Computed values

At the r2SCAN+U level, FeRbF5 (space group Cm, no. 8) shows a density ρ of 3.17 g/cm3 and a decomposition energy ΔE_d (compound minus competing phases) of 71 meV atom⁻¹.

According to r2SCAN meta-GGA, CrFeGe3 (space group P-4c2) has a density ρ of 7.37 g/cm3, a decomposition energy ΔE_d (compound minus competing phases) of 183 meV atom⁻¹, a cohesive energy of 3.80 eV per atom and a N(E_F) of 0.20 per eV per atom.

According to r2SCAN meta-GGA, Mn2NBr (space group I-42d, no. 122) has a density ρ of 4.59 g/cm3, a decomposition energy ΔE_d (compound minus competing phases) of 160 meV atom⁻¹ and a cohesive energy of 3.81 eV per atom.

At the r2SCAN+D4 level, PtS2 (platinum disulfide) (space group Pbca, no. 61) shows a density ρ of 7.10 g/cm3. In the lab, PtS2 (P-3m1) shows a density of 7.85 g/cm³ (300 K).